DFT results

r2SCAN predicts that a Zn atom (bonded to 4 O; to 5 O without the defect; 2.18 Å from the defect) at an O vacancy (charge +2; the missing O was bonded to 1 In, 1 Ga and 2 Zn; nearest metals Zn at 2.1 Å, Zn at 2.2 Å, Ga at 2.2 Å, In at 2.3 Å and Ga at 2.9 Å) in melt-quenched amorphous InGaZnO$_4$ (quench rate 3 K/ps) (remark: not checked against measurements; a learned potential made the glass; without the cell's charged background, about 0.2 eV higher per unit of positive charge; with the core hole its sign may differ) has an initial-state Zn 1s binding-energy shift (relative to its element's mean in the defect-free film) of 0.68 eV and an initial-state Zn 1s binding-energy shift (relative to the same atom without the defect) of 0.51 eV.
r2SCAN predicts that a Zn atom (bonded to 5 O; 3.37 Å from the defect) at an O vacancy (charge 0; the missing O was bonded to 1 In, 1 Ga and 2 Zn; nearest metals Ga at 1.4 Å, Zn at 1.4 Å, In at 2.5 Å, Zn at 2.7 Å and Zn at 3.4 Å) in amorphous In-Ga-Zn oxide (In:Ga:Zn = 1:3:2) (remark: not checked against measurements; a learned potential made the glass; with the core hole its sign may differ) has an initial-state Zn 1s binding-energy shift (relative to its element's mean in the defect-free film) of 0.06 eV and an initial-state Zn 1s binding-energy shift (relative to the same atom without the defect) of 0.22 eV.